{"formula": "GaAs (F-43m) at a substitutional S doping level of 6.9×10²⁰ cm⁻³ (As-site dopant fraction x = 3.12%)", "case": "periodically doped with neutral impurities, r2SCAN cell parameters from before doping, excluding SOC", "xc": "HSE06 on r2SCAN geometries", "remark": "not checked against measurements", "shift of the lowest split CBM level upon doping [eV]": -0.190, "spectral weight carried by the lowest level arising from the conduction-band-edge splitting [%]": 83, "energy of the second-lowest split conduction-band-edge level in the doped crystal relative to the undoped edge [eV]": 0.227, "spectral weight of the second-lowest level formed by splitting of the conduction band edge E_c [%]": 15}
{"formula": "2H-WS₂ (P63/mmc) doped on the S site to Cl/(Cl + S) = 6.25% (2.3×10²¹ cm⁻³)", "case": "bulk layered structure, periodically repeated neutral impurities, r2SCAN+rVV10 lattice of the pure host, spin-orbit coupling not included", "xc": "TASK on r2SCAN+rVV10 geometries", "remark": "not checked against measurements; its carriers are neither clearly free nor bound; the conduction band edge is ill-defined", "shift of the lowest split CBM level upon doping [eV]": -0.480, "spectral weight carried by the lowest level arising from the conduction-band-edge splitting [%]": 19, "energy of the second-lowest split conduction-band-edge level in the doped crystal relative to the undoped edge [eV]": -0.188, "spectral weight of the second-lowest level formed by splitting of the conduction band edge E_c [%]": 31, "energy shift upon doping of the third-lowest level of the split conduction band minimum [eV]": -0.067, "spectral weight of the third-lowest level into which the conduction band edge splits [%]": 30}
{"formula": "Bi-substituted 3C-SiC (F-43m) at a doping level of 3.0×10²¹ atoms/cm³ (6.25% of C lattice positions)", "case": "periodically doped with neutral impurities, r2SCAN cell parameters from before doping, excluding SOC", "xc": "HSE06 on r2SCAN geometries", "remark": "not checked against measurements; its carriers are neither clearly free nor bound; the conduction band edge is ill-defined", "shift of the lowest split CBM level upon doping [eV]": -1.443, "spectral weight carried by the lowest level arising from the conduction-band-edge splitting [%]": 30, "energy of the second-lowest split conduction-band-edge level in the doped crystal relative to the undoped edge [eV]": 0.197, "spectral weight of the second-lowest level formed by splitting of the conduction band edge E_c [%]": 64}
{"formula": "Si3Ge (P-4m2) with Al on 12.5% of the Ge sites (1.5×10²¹ cm⁻³)", "case": "ordered alloy, periodic array of neutral dopants, at the undoped r2SCAN lattice, no spin-orbit coupling", "xc": "HSE06 on r2SCAN geometries", "remark": "not checked against measurements", "shift of the lowest split CBM level upon doping [eV]": 0.105, "spectral weight carried by the lowest level arising from the conduction-band-edge splitting [%]": 89, "energy of the second-lowest split conduction-band-edge level in the doped crystal relative to the undoped edge [eV]": 0.404, "spectral weight of the second-lowest level formed by splitting of the conduction band edge E_c [%]": 8}
{"formula": "diamond (space group Fd-3m) doped with 0.781 at.% substitutional nitrogen on carbon sites (1.4×10²¹ atoms/cm³)", "case": "neutral dopant in a 3m configuration, repeated periodically, cell clamped at the dopant-free r2SCAN lattice, SO coupling ignored", "xc": "HSE06 on r2SCAN geometries", "remark": "not checked against measurements", "ΔE on doping of the lowest split CBM level (minority spin) [eV]": -0.372, "spectral weight of the lowest component of the split conduction band minimum in the minority-spin channel [%]": 27, "doping-induced shift of the second-lowest level of the split conduction band edge (minority spin) [eV]": -0.045, "minority-spin spectral weight carried by the second-lowest level arising from the splitting of the conduction band minimum (CBM) [%]": 50, "shift on doping of the third-lowest level into which the conduction band edge splits (minority spin) [eV]": 0.391, "spectral weight of the third-lowest level into which the conduction band edge splits (minority spin) [%]": 21}
{"formula": "4H-SiC (P63mc) with Ga on 6.25% of the Si sites (3.0×10²¹ cm⁻³)", "case": "periodic array of neutral dopants, site beside 4 C (hexagonal), at the undoped r2SCAN lattice, site symmetry 3m, no spin-orbit coupling", "xc": "LAK on r2SCAN geometries", "remark": "not checked against measurements; another form is close in energy, and other methods may prefer it; its carriers are neither clearly free nor bound", "shift of the lowest split CBM level upon doping [eV]": 0.042, "spectral weight carried by the lowest level arising from the conduction-band-edge splitting [%]": 24, "energy of the second-lowest split conduction-band-edge level in the doped crystal relative to the undoped edge [eV]": 0.125, "spectral weight of the second-lowest level formed by splitting of the conduction band edge E_c [%]": 41, "energy shift upon doping of the third-lowest level of the split conduction band minimum [eV]": 0.391, "spectral weight of the third-lowest level into which the conduction band edge splits [%]": 23}
{"formula": "SiGe (F-43m) at a substitutional Bi doping level of 7.3×10²⁰ cm⁻³ (Si-site dopant fraction x = 3.12%)", "case": "atomically ordered alloy, neutral dopants on a regular lattice, r2SCAN cell of the dopant-free crystal, SOC off", "xc": "TASK on r2SCAN geometries", "remark": "not checked against measurements", "shift of the lowest split CBM level upon doping [eV]": -0.109, "spectral weight carried by the lowest level arising from the conduction-band-edge splitting [%]": 77, "energy of the second-lowest split conduction-band-edge level in the doped crystal relative to the undoped edge [eV]": 0.053, "spectral weight of the second-lowest level formed by splitting of the conduction band edge E_c [%]": 17}
{"formula": "SiGe (space group F-43m) doped with Bi to 1.5×10²¹ cm⁻³ (6.25% substitution of Ge)", "case": "atomically ordered alloy, neutral dopants on a regular lattice, r2SCAN cell of the dopant-free crystal, SOC off", "xc": "TASK on r2SCAN geometries", "remark": "not checked against measurements", "shift of the lowest split CBM level upon doping [eV]": -0.225, "spectral weight carried by the lowest level arising from the conduction-band-edge splitting [%]": 79, "energy of the second-lowest split conduction-band-edge level in the doped crystal relative to the undoped edge [eV]": 0.345, "spectral weight of the second-lowest level formed by splitting of the conduction band edge E_c [%]": 18}
{"formula": "crystalline germanium (Fd-3m) with 6.8×10²⁰ cm⁻³ of indium impurities occupying 1.56% of the lattice sites", "case": "periodically doped with neutral impurities, r2SCAN cell parameters from before doping, excluding SOC, CB edge read at the L point", "xc": "HSE06 on r2SCAN geometries", "remark": "not checked against measurements", "shift of the lowest split CBM level upon doping [eV]": 0.027, "spectral weight carried by the lowest level arising from the conduction-band-edge splitting [%]": 74, "energy of the second-lowest split conduction-band-edge level in the doped crystal relative to the undoped edge [eV]": 0.235, "spectral weight of the second-lowest level formed by splitting of the conduction band edge E_c [%]": 14}
{"formula": "β-Ga2O3 (C2/m) with Ta on 8.33% of the Ga sites (3.2×10²¹ cm⁻³)", "case": "periodic array of neutral dopants, site beside 6 O, at the undoped r2SCAN lattice, no spin-orbit coupling", "xc": "r²SCAN", "remark": "not checked against measurements; dopant states pin the Fermi level, so the carrier count is an estimate", "energy shift upon doping of the lowest majority-spin level of the split conduction band minimum [eV]": -0.010, "spectral weight (lowest level of the split CB edge, majority spin) [%]": 84, "shift ΔE of the second-lowest CBM-derived majority-spin level upon doping [eV]": 0.567, "spectral weight of the second-lowest level into which the conduction band edge splits (majority spin) [%]": 12}
{"formula": "3C-SiC:Te (F-43m, 1.56% of C sites, [Te] = 7.6×10²⁰ cm⁻³)", "case": "periodically doped with neutral impurities, r2SCAN cell parameters from before doping, excluding SOC", "xc": "LAK on r2SCAN geometries", "remark": "not checked against measurements", "shift of the lowest split CBM level upon doping [eV]": -0.593, "spectral weight carried by the lowest level arising from the conduction-band-edge splitting [%]": 30, "energy of the second-lowest split conduction-band-edge level in the doped crystal relative to the undoped edge [eV]": 0.000, "spectral weight of the second-lowest level formed by splitting of the conduction band edge E_c [%]": 66}
{"formula": "As-doped 4H-SiC (P6₃mc, 1.56% of Si sites substituted, 7.6×10²⁰ cm⁻³)", "case": "ordered neutral k-site dopants, 4 C neighbors, undoped-host lattice (r2SCAN), site sym. 3m, w/o SOC", "xc": "r²SCAN", "remark": "not checked against measurements; another form is close in energy, and other methods may prefer it", "shift of the lowest split CBM level upon doping [eV]": -0.099, "spectral weight carried by the lowest level arising from the conduction-band-edge splitting [%]": 24, "energy of the second-lowest split conduction-band-edge level in the doped crystal relative to the undoped edge [eV]": -0.033, "spectral weight of the second-lowest level formed by splitting of the conduction band edge E_c [%]": 73}
{"formula": "InAs (F-43m) at a substitutional O doping level of 5.6×10²⁰ cm⁻³ (As-site dopant fraction x = 3.12%)", "case": "periodic doping, neutral charge state, lattice vectors held at pristine r2SCAN+rVV10 values, SOC off", "xc": "LAK on r2SCAN geometries", "remark": "not checked against measurements; its carriers are neither clearly free nor bound; the conduction band edge is ill-defined", "shift of the lowest split CBM level upon doping [eV]": -0.602, "spectral weight carried by the lowest level arising from the conduction-band-edge splitting [%]": 62, "energy of the second-lowest split conduction-band-edge level in the doped crystal relative to the undoped edge [eV]": 0.618, "spectral weight of the second-lowest level formed by splitting of the conduction band edge E_c [%]": 31}
{"formula": "3C-SiC:Sb (F-43m, 1.56% of C sites, [Sb] = 7.6×10²⁰ cm⁻³)", "case": "periodically doped with neutral impurities, r2SCAN cell parameters from before doping, excluding SOC", "xc": "HSE06 on r2SCAN geometries", "remark": "not checked against measurements", "shift of the lowest split CBM level upon doping [eV]": -0.324, "spectral weight carried by the lowest level arising from the conduction-band-edge splitting [%]": 32, "energy of the second-lowest split conduction-band-edge level in the doped crystal relative to the undoped edge [eV]": 0.005, "spectral weight of the second-lowest level formed by splitting of the conduction band edge E_c [%]": 66}
{"formula": "SnO2 (P42/mnm) with Bi on 4.17% of the Sn sites (1.1×10²¹ cm⁻³)", "case": "periodic array of neutral dopants, at the undoped r2SCAN lattice, no spin-orbit coupling", "xc": "LAK on r2SCAN geometries", "remark": "not checked against measurements; its carriers are neither clearly free nor bound; the conduction band edge is ill-defined", "energy shift upon doping of the lowest majority-spin level of the split conduction band minimum [eV]": -1.093, "spectral weight (lowest level of the split CB edge, majority spin) [%]": 46, "shift ΔE of the second-lowest CBM-derived majority-spin level upon doping [eV]": 0.645, "spectral weight of the second-lowest level into which the conduction band edge splits (majority spin) [%]": 53}
{"formula": "crystalline germanium (Fd-3m) with 3.4×10²⁰ cm⁻³ of phosphorus impurities occupying 0.781% of the lattice sites", "case": "periodically doped with neutral impurities, r2SCAN cell parameters from before doping, excluding SOC, CB edge read at the L point", "xc": "LAK on r2SCAN geometries", "remark": "not checked against measurements", "shift of the lowest split CBM level upon doping [eV]": -0.234, "spectral weight carried by the lowest level arising from the conduction-band-edge splitting [%]": 14, "energy of the second-lowest split conduction-band-edge level in the doped crystal relative to the undoped edge [eV]": -0.036, "spectral weight of the second-lowest level formed by splitting of the conduction band edge E_c [%]": 73, "energy shift upon doping of the third-lowest level of the split conduction band minimum [eV]": 0.010, "spectral weight of the third-lowest level into which the conduction band edge splits [%]": 8}
{"formula": "InGaZnO4 (R3m) with B on 25% of the Ga sites (3.1×10²¹ cm⁻³)", "case": "crystal with Ga and Zn in separate layers, periodic array of neutral dopants, at the undoped r2SCAN lattice, site symmetry 3m, no spin-orbit coupling", "xc": "r²SCAN", "remark": "not checked against measurements", "shift of the lowest split CBM level upon doping [eV]": -0.069, "spectral weight carried by the lowest level arising from the conduction-band-edge splitting [%]": 81, "energy of the second-lowest split conduction-band-edge level in the doped crystal relative to the undoped edge [eV]": 2.467, "spectral weight of the second-lowest level formed by splitting of the conduction band edge E_c [%]": 7}
{"formula": "InGaZnO₄:Ta (R3m, 25% substitution on the In site, [Ta] = 3.1×10²¹ cm⁻³)", "case": "periodically doped crystal, Ga and Zn segregated by layer, neutral dopants, cell held at the pristine r2SCAN size and shape, no spin-orbit interaction", "xc": "HSE06 on r2SCAN geometries", "remark": "not checked against measurements", "energy shift upon doping of the lowest majority-spin level of the split conduction band minimum [eV]": -0.344, "spectral weight (lowest level of the split CB edge, majority spin) [%]": 77, "shift ΔE of the second-lowest CBM-derived majority-spin level upon doping [eV]": 0.486, "spectral weight of the second-lowest level into which the conduction band edge splits (majority spin) [%]": 21}
{"formula": "4H-SiC (P63mc) with Bi on 1.56% of the Si sites (7.6×10²⁰ cm⁻³)", "case": "periodic array of neutral dopants, site beside 4 C (quasi-cubic), at the undoped r2SCAN lattice, site symmetry 3m, no spin-orbit coupling", "xc": "LAK on r2SCAN geometries", "remark": "not checked against measurements; another form is close in energy, and other methods may prefer it", "ΔE on doping of the lowest split CBM level (minority spin) [eV]": -0.418, "spectral weight of the lowest component of the split conduction band minimum in the minority-spin channel [%]": 11, "doping-induced shift of the second-lowest level of the split conduction band edge (minority spin) [eV]": -0.046, "minority-spin spectral weight carried by the second-lowest level arising from the splitting of the conduction band minimum (CBM) [%]": 66, "shift on doping of the third-lowest level into which the conduction band edge splits (minority spin) [eV]": 0.060, "spectral weight of the third-lowest level into which the conduction band edge splits (minority spin) [%]": 18}
{"formula": "In-substituted 3C-SiC (F-43m) at a doping level of 3.0×10²¹ atoms/cm³ (6.25% of C lattice positions)", "case": "periodically doped with neutral impurities, r2SCAN cell parameters from before doping, excluding SOC", "xc": "HSE06 on r2SCAN geometries", "remark": "not checked against measurements; the conduction band edge is ill-defined", "shift of the lowest split CBM level upon doping [eV]": -0.619, "spectral weight carried by the lowest level arising from the conduction-band-edge splitting [%]": 26, "energy of the second-lowest split conduction-band-edge level in the doped crystal relative to the undoped edge [eV]": 0.334, "spectral weight of the second-lowest level formed by splitting of the conduction band edge E_c [%]": 63}
{"formula": "Sn-substituted 3C-SiC (F-43m) at a doping level of 3.0×10²¹ atoms/cm³ (6.25% of C lattice positions)", "case": "periodically doped with neutral impurities, r2SCAN cell parameters from before doping, excluding SOC", "xc": "HSE06 on r2SCAN geometries", "remark": "not checked against measurements; the conduction band edge is ill-defined", "shift of the lowest split CBM level upon doping [eV]": -0.685, "spectral weight carried by the lowest level arising from the conduction-band-edge splitting [%]": 29, "energy of the second-lowest split conduction-band-edge level in the doped crystal relative to the undoped edge [eV]": 0.174, "spectral weight of the second-lowest level formed by splitting of the conduction band edge E_c [%]": 64}
{"formula": "germanium (space group Fd-3m) with a substitutional lead concentration of 1.4×10²¹ atoms/cm³ (3.12 at.%)", "case": "periodically doped with neutral impurities, r2SCAN cell parameters from before doping, excluding SOC, CB edge read at the L point", "xc": "HSE06 on r2SCAN geometries", "remark": "not checked against measurements", "shift of the lowest split CBM level upon doping [eV]": -0.007, "spectral weight carried by the lowest level arising from the conduction-band-edge splitting [%]": 72, "energy of the second-lowest split conduction-band-edge level in the doped crystal relative to the undoped edge [eV]": 0.047, "spectral weight of the second-lowest level formed by splitting of the conduction band edge E_c [%]": 24}
{"formula": "SiGe (space group F-43m) doped with N to 1.5×10²¹ cm⁻³ (6.25% substitution of Ge)", "case": "ordered alloy, neutral dopants in a periodic supercell, undoped r2SCAN lattice parameters, 3m site symmetry, without SOC", "xc": "TASK on r2SCAN geometries", "remark": "not checked against measurements; another form is close in energy, and other methods may prefer it; the conduction band edge is ill-defined", "ΔE on doping of the lowest split CBM level (minority spin) [eV]": -0.221, "spectral weight of the lowest component of the split conduction band minimum in the minority-spin channel [%]": 49, "doping-induced shift of the second-lowest level of the split conduction band edge (minority spin) [eV]": 0.198, "minority-spin spectral weight carried by the second-lowest level arising from the splitting of the conduction band minimum (CBM) [%]": 31}
{"formula": "GaAs (F-43m) at a substitutional C doping level of 3.4×10²⁰ cm⁻³ (Ga-site dopant fraction x = 1.56%)", "case": "periodically doped with neutral impurities, r2SCAN cell parameters from before doping, excluding SOC", "xc": "r²SCAN", "remark": "not checked against measurements; its carriers are neither clearly free nor bound; the conduction band edge is ill-defined", "shift of the lowest split CBM level upon doping [eV]": -0.587, "spectral weight carried by the lowest level arising from the conduction-band-edge splitting [%]": 29, "energy of the second-lowest split conduction-band-edge level in the doped crystal relative to the undoped edge [eV]": 0.135, "spectral weight of the second-lowest level formed by splitting of the conduction band edge E_c [%]": 66}
{"formula": "Mo-doped In₂O₃ (Ia-3, 6.25% of In sites substituted, 1.9×10²¹ cm⁻³)", "case": "ordered neutral dopants, site CN = 6 (O neighbors), undoped-host lattice (r2SCAN), site sym. -3, w/o SOC", "xc": "r²SCAN", "remark": "not checked against measurements; another form is close in energy, and other methods may prefer it; dopant states pin the Fermi level, so the carrier count is an estimate", "energy shift upon doping of the lowest majority-spin level of the split conduction band minimum [eV]": 0.088, "spectral weight (lowest level of the split CB edge, majority spin) [%]": 88, "shift ΔE of the second-lowest CBM-derived majority-spin level upon doping [eV]": 0.581, "spectral weight of the second-lowest level into which the conduction band edge splits (majority spin) [%]": 9}
{"formula": "4H-SiC (P63mc) with B on 2.78% of the C sites (1.3×10²¹ cm⁻³)", "case": "periodic array of neutral dopants, site beside 4 Si (quasi-cubic), at the undoped r2SCAN lattice, site symmetry 3m, no spin-orbit coupling", "xc": "HSE06 on r2SCAN geometries", "remark": "not checked against measurements; another form is close in energy, and other methods may prefer it; its carriers are neither clearly free nor bound", "ΔE on doping of the lowest split CBM level (minority spin) [eV]": 0.067, "spectral weight of the lowest component of the split conduction band minimum in the minority-spin channel [%]": 87, "doping-induced shift of the second-lowest level of the split conduction band edge (minority spin) [eV]": 0.200, "minority-spin spectral weight carried by the second-lowest level arising from the splitting of the conduction band minimum (CBM) [%]": 12}
{"formula": "InGaZnO4 (R3m) with Sb on 25% of the In sites (3.1×10²¹ cm⁻³)", "case": "crystal with Ga and Zn in separate layers, periodic array of neutral dopants, at the undoped r2SCAN lattice, no spin-orbit coupling", "xc": "r²SCAN", "remark": "not checked against measurements; the conduction band edge is ill-defined", "shift of the lowest split CBM level upon doping [eV]": -1.110, "spectral weight carried by the lowest level arising from the conduction-band-edge splitting [%]": 59, "energy of the second-lowest split conduction-band-edge level in the doped crystal relative to the undoped edge [eV]": 1.100, "spectral weight of the second-lowest level formed by splitting of the conduction band edge E_c [%]": 37}
{"formula": "GaAs (space group F-43m) doped with C to 1.4×10²¹ cm⁻³ (6.25% substitution of Ga)", "case": "periodically doped with neutral impurities, r2SCAN cell parameters from before doping, excluding SOC", "xc": "r²SCAN", "remark": "not checked against measurements; its carriers are neither clearly free nor bound; the conduction band edge is ill-defined", "shift of the lowest split CBM level upon doping [eV]": -0.783, "spectral weight carried by the lowest level arising from the conduction-band-edge splitting [%]": 61, "energy of the second-lowest split conduction-band-edge level in the doped crystal relative to the undoped edge [eV]": 0.788, "spectral weight of the second-lowest level formed by splitting of the conduction band edge E_c [%]": 32}
{"formula": "crystalline germanium (Fd-3m) with 6.8×10²⁰ cm⁻³ of tellurium impurities occupying 1.56% of the lattice sites", "case": "periodically doped with neutral impurities, r2SCAN cell parameters from before doping, excluding SOC, CB edge read at the L point", "xc": "r²SCAN", "remark": "not checked against measurements", "shift of the lowest split CBM level upon doping [eV]": -0.389, "spectral weight carried by the lowest level arising from the conduction-band-edge splitting [%]": 17, "energy of the second-lowest split conduction-band-edge level in the doped crystal relative to the undoped edge [eV]": -0.051, "spectral weight of the second-lowest level formed by splitting of the conduction band edge E_c [%]": 74}
{"formula": "Sn-doped 4H-SiC (P6₃mc, 0.781% of C sites substituted, 3.8×10²⁰ cm⁻³)", "case": "neutral dopant in a periodic supercell, hexagonal site with 4 Si neighbors, undoped r2SCAN lattice parameters, 3m site symmetry, without SOC", "xc": "r²SCAN", "remark": "not checked against measurements; another form is close in energy, and other methods may prefer it", "shift of the lowest split CBM level upon doping [eV]": -0.101, "spectral weight carried by the lowest level arising from the conduction-band-edge splitting [%]": 30, "energy of the second-lowest split conduction-band-edge level in the doped crystal relative to the undoped edge [eV]": 0.014, "spectral weight of the second-lowest level formed by splitting of the conduction band edge E_c [%]": 66}
{"formula": "ZnO (hexagonal, P63mc) with 2.78% Sn occupancy on the Zn site (1.2×10²¹ cm⁻³)", "case": "periodically doped with neutral impurities, r2SCAN cell parameters from before doping, excluding SOC", "xc": "r²SCAN", "remark": "not checked against measurements; the conduction band edge is ill-defined", "shift of the lowest split CBM level upon doping [eV]": -0.435, "spectral weight carried by the lowest level arising from the conduction-band-edge splitting [%]": 81, "energy of the second-lowest split conduction-band-edge level in the doped crystal relative to the undoped edge [eV]": 1.196, "spectral weight of the second-lowest level formed by splitting of the conduction band edge E_c [%]": 18}
{"formula": "Si (Fd-3m) with Te on 1.56% of the Si sites (7.7×10²⁰ cm⁻³)", "case": "periodic array of neutral dopants, at the undoped r2SCAN lattice, no spin-orbit coupling", "xc": "TASK on r2SCAN geometries", "remark": "not checked against measurements", "shift of the lowest split CBM level upon doping [eV]": -0.222, "spectral weight carried by the lowest level arising from the conduction-band-edge splitting [%]": 74, "energy of the second-lowest split conduction-band-edge level in the doped crystal relative to the undoped edge [eV]": -0.029, "spectral weight of the second-lowest level formed by splitting of the conduction band edge E_c [%]": 9, "energy shift upon doping of the third-lowest level of the split conduction band minimum [eV]": 0.317, "spectral weight of the third-lowest level into which the conduction band edge splits [%]": 13}